Simulation summary

crystal  symmetry  case  method  remark  result
tetragonal NiPt₄  I4/m  (110)-oriented surface, Pt termination above Pt and Pt  r2SCAN  -  WF 5.22 eV
V2SeS3  C2/m  -  r²SCAN+rVV10  -  layer exfoliation energy 20.7 meV/Å^2; energy cost per atom of exfoliating a layer 65 meV per atom; exfoliation energy E_exf referenced to a more stable stacking sequence 23.4 meV/Å^2; density of states D(EF) of the free-standing layer 0.14 per eV per atom; band overlap energy of an isolated layer 0.25 eV
monoclinic Tb₃ONSe₂  C2/m  hydrogen interstitial, Δμ at the growth limit of lowest defect ΔHf  r²SCAN with HSE06 band edges  -  formation energy (charge +1, Fermi level at VBM) -0.92 eV; formation energy (charge -1, Fermi level at VBM) 3.24 eV
alpha-quartz SiO₂  -  complex of silicon-site carbon and a copper interstitial  HSE06  C_Si–Cu_i can rearrange into a lower defect  pair binding energy for (C_Si-Cuᵢ)⁺² formed from C_Si⁰ + Cuᵢ⁺² (energy released on pairing) 0.74 eV; pair binding energy for (C_Si-Cuᵢ)⁺¹ formed from C_Si⁰ + Cuᵢ⁺¹ (energy released on pairing) 0.26 eV; pair binding energy for (C_Si-Cuᵢ)⁰ formed from C_Si⁰ + Cuᵢ⁰ (energy released on pairing) 1.79 eV